Simulation summary

Ba$_2$BiSb$_3$O$_8$ [#8] | rev-vdW-DF2 | E$_f$ -1.98 eV per atom
Zn$_6$S$_3$Se$_2$Te [#160], shear strain of +3% between the [0001] and [1$\bar{1}$00] directions | DFT-HSE06 | ⟨d$_{NN}$⟩ 2.399 angstrom | shortest Zn–neighbor distance in the first coordination shell 2.333 angstrom | longest center-to-vertex distance in the Zn coordination polyhedron 2.656 angstrom
Cu$_6$SnGe [#123] | DFT (LDA) | mean density of states in a window of roughly ±0.2 eV centred on E$_F$ 0.324 states/eV per atom
FeIrPt₆ [I4/mmm], +2% biaxial strain in the (001) plane | DFT-r2SCAN | mean density of states in a window of roughly ±0.2 eV centred on E$_F$ 0.784 states/eV per atom | electron spin polarization in an energy window around E$_F$ 11.47 % | maximum local spin moment 3.509 μB | energy relative to the unstrained structure 12.89 meV/atom | mean in-plane normal stress in the tension-positive convention 6.553 GPa
C$_4$H$_4$GaI$_3$N$_2$ [#2], +1.6% (001) biaxial strain, out-of-plane dimension fixed | rVV10 | energy relative to the unstrained structure 0.733 meV/atom | mean in-plane normal stress in the tension-positive convention 0.363 GPa
OsCl$_2$F$_6$ [#148] | OFR2 (remark: doubtful: the average over energy may be far from the value at the Fermi level itself, and can even change the other way) | mean density of states in a window of roughly ±0.2 eV centred on E$_F$ 0.828 states/eV per atom
TiIrO$_3$ [#161] | optB88-vdW | net magnetization 0.20 μB per atom
Ti5Rh [C2/m], +2.25% shear strain between [001] and [010] | DFT-PBEsol | mean density of states in a window of roughly ±0.2 eV centred on E$_F$ 1.425 states/eV per atom | energy relative to the unstrained structure 1.647 meV/atom | shear component of the stress tensor 1.501 GPa
CrPt$_3$ [#139] | SevenNet-l3i5 (machine-learned potential) | lowest zone-center optical phonon frequency (negative if imaginary) 76.42 cm⁻¹
CaCoGa6 [P4/mmm] | DFT-r2SCAN | E$_f$ -0.32 eV per atom
MgHg2Te3 [Cc] | B3LYP | calculated band gap 1.13 eV
1T-Gd$_2$CCl$_2$ [#164] | r²SCAN+SOC (remark: doubtful) | hole effective mass (harmonic mean over directions) 1.334 m_0